DFT results

formula, space group, case, theory, remark, ΔH_f [eV atom⁻¹], experimental value
rhombohedral ordered GeS0.5Se0.5, R-3m, -, LDA, doubtful: it includes the strain energy of another functional's geometry, -0.35, -
monoclinic MgZn5S6, Cm, -, r²SCAN, -, -1.10, -
orthorhombic SrPbPBr, Pmm2, -, LAK, -, -1.03, -
LaZn3Si2, P6/mmm, started as P6/mmm, MACE-MPA-0 (machine-learned potential), -, -0.21, -
rhombohedral LiBiPb2O6, R3, -, MACE-MPA-0 (machine-learned potential), -, -1.24, -
monoclinic Hf3Si3N8, C2, -, PET-OMat-S+D3(BJ) (machine-learned potential), -, -1.36, -
orthorhombic KAlZr2O6, Amm2, -, MACE-MPA-0 (machine-learned potential), -, -2.92, -
trigonal AgSbOSe, P3m1, -, r²SCAN, doubtful: it includes the strain energy of another functional's geometry, -0.18, -
CaTlBi, F-43m, -, PBEsol, -, -0.30, -
trigonal LiAgSn2, P-3m1, -, LDA, doubtful: it includes the strain energy of another functional's geometry, -0.11, -
WC-type chromium monocarbide, -, -, PBE, -, -0.08, -
monoclinic Hf2SnGeO8, C2/m, -, PBEsol, -, -2.48, -
InBN2, Aem2, -, LDA, doubtful: it includes the strain energy of another functional's geometry, -0.54, -
manganese aluminate spinel, -, -, PBE+U, -, -3.05, "formation enthalpy -501.4 kcal/mol, or -3.106 eV/atom (spinel, 298 K)"
monoclinic Mg2HfSiO6, Cc, -, MACE-MPA-0 (machine-learned potential), -, -3.06, -
orthorhombic Pt3Pd2Ge2Si3, Cmmm, -, PBE, doubtful: it includes the strain energy of another functional's geometry, -0.16, -
trigonal InBP2, P3m1, -, MACE-MPA-0 (machine-learned potential), -, 0.16, -
rhombohedral HfSnSe4, R-3m, -, PBE, -, -0.62, -
Cd4Bi6ICl, C2, -, PET-OMat-S (machine-learned potential), -, -0.16, -
monoclinic Cs4K2Ni2O5, C2/m, -, PBE+U, -, -1.25, -
tetragonal TiTaNbIr9, P4mm, -, MACE-MPA-0 (machine-learned potential), -, -0.67, -
trigonal Ge3SSe5, P3m1, -, PBE, doubtful: it includes the strain energy of another functional's geometry, -0.13, -
BaCuHfO4, I4mm, -, LDA, doubtful: it includes the strain energy of another functional's geometry, -2.71, -
trigonal ScAl2N3, P3m1, -, LDA, -, -1.75, -